Q: What does LAK give for trigonal MoVSe2Te2 (space group P3m1) (remark: doubtful: it includes the strain energy of another functional's geometry)?
A: The E_form is -0.46 eV atom⁻¹.

Task: estimate the PBEsol result for orthorhombic Sc3InO (space group Pmmm).
Answer: DOS within ~0.2 eV of E_F 0.585 states/eV per atom, isotropic shear modulus μ (Hill approximation) 51.57 GPa, VRH-averaged elastic modulus E 131.2 GPa, ħω_p (directional average) 3.258 eV, mean ρ_0 × λ over crystal directions 16.93 10⁻¹⁶ Ω m² and ν_VRH 0.272

Task: estimate the r²SCAN result for cubic NiSn (space group Pm-3m).
Answer: crystal density 9.294 g/cc, average nearest-neighbor distance 2.741 Å, unit cell dimension a 3.165 Å and mean bond length between the Sn site and its 8 nearest neighbours 2.741 Å

Task: estimate the r²SCAN result for orthorhombic Mn2RhB2 (space group Cmmm).
Answer: E_form -0.42 eV atom⁻¹

Q: What does WC give for Sr2MgSbAs (space group Cmc21)?
A: The reciprocal of the direction-averaged inverse hole effective mass is 0.392 m_0 and the energy relative to the composition-weighted average of Sr2MgSb2 and Sr2MgAs2 in their Cmc21 forms is -6.081 meV atom⁻¹.

Q: What does PBEsol give for tetragonal Ac2SeSCl2 (space group P-4m2)?
A: The highest phonon frequency at q = 0 for the cell used in the calculation is 236.7 1/cm and the energy relative to the composition-weighted average of AcSCl and AcSeCl in their F-43m forms is 2.875 meV atom⁻¹.

Task: estimate the r²SCAN result for monoclinic KNaTeBr2Cl4 (space group C2).
Answer: average nearest-neighbor distance around Br (CN = 3) 3.022 Å and average nearest-neighbor distance around Cl (CN = 3) 2.827 Å

Task: estimate the WC result for cubic Ba2AlTaO6 (space group Fm-3m).
Answer: calculated bandgap energy 3.61 eV

Task: estimate the N12 result for tetragonal MgZnSSe (space group P-4m2) (remark: without LO-TO splitting).
Answer: highest-frequency Γ mode without LO–TO splitting 375 1/cm

Q: What does r²SCAN give for PbSi3CGe3 (space group Pmm2) (+2.4% biaxial strain in the (100) plane)?
A: The DOS within ~0.2 eV of E_F is 0.018 states/eV per atom, the strain energy E_s is 13.66 meV atom⁻¹ and the mean in-plane stress (negative in compression) is 4.294 GPa.

Q: What does HSE06 give for trigonal Ti2NbAl3 (space group P-3m1)?
A: The DOS within ~0.2 eV of E_F is 0.444 states/eV per atom.

Task: estimate the r²SCAN result for cubic Ru2Si (space group Fm-3m).
Answer: cell volume per atom 14.5 Å3/atom

Q: What does N12-SX give for Cu3Ni (space group Fm-3m) (on the lattice of Cu3Al)?
A: The DOS within ~0.2 eV of E_F is 0.293 states/eV per atom and the maximum site-projected spin moment is 0.001 Bohr magnetons.

Q: What does r²SCAN give for ilmenite-type MgGeO3 (space group R-3) (-3% uniaxial strain along [0001])?
A: The average Poisson strain is 0.534 %.

Q: What does HSE06 give for monoclinic K2TiCl2I4 (space group C2/m)?
A: The E_form is -1.50 eV atom⁻¹.

Task: estimate the r2SCAN+rVV10 result for SnGe3O4 (space group P1).
Answer: average nearest-neighbor distance around Sn (CN = 3) 2.159 Å

Task: estimate the r²SCAN result for trigonal SnPb5Te6 (space group P-31m).
Answer: highest phonon frequency at q = 0 for the cell used in the calculation 108.3 1/cm and energy relative to the composition-weighted average of PbTe and SnTe in their P63/mmc forms 2.130 meV atom⁻¹

Task: estimate the PBEsol+D3(BJ) result for Al4BNAs4 (space group R3m) (on the lattice of Al4BNP4).
Answer: DOS within ~0.2 eV of E_F 0.058 states/eV per atom

Q: What does PBEsol give for cubic CaMgZnAl (space group F-43m) (at p = 6 GPa)?
A: The DOS within ~0.2 eV of E_F is 0.282 states/eV per atom and the average Fermi velocity is 9.393 10⁵ m/s.

Task: estimate the PBEsol+D3 result for CaMgGe (space group F-43m).
Answer: isotropic shear modulus μ (Hill approximation) 31.63 GPa, VRH-averaged elastic modulus E 77.17 GPa, elastic stiffness constant C11 100.6 GPa, elastic stiffness constant C12 18.58 GPa and elastic stiffness constant C44 26.57 GPa

Task: estimate the r²SCAN result for tetragonal Zr2NbRh (space group P4/mmm).
Answer: E_form -0.41 eV atom⁻¹

Q: What does r²SCAN give for rhombohedral CuPbF6 (space group R-3)?
A: The magnetic moment per atom is 0.12 μ_B/atom.

Q: What does PBEsol give for rhombohedral RuPdO2 (space group R-3m)?
A: The basal-plane ρλ is 5.958 10⁻¹⁶ Ω m².

Q: What does HSE06 give for orthorhombic SrCaRh4Sn4 (space group Cmmm) (+3% axial strain in the [001] direction)?
A: The calculated bandgap energy is 0.00 eV.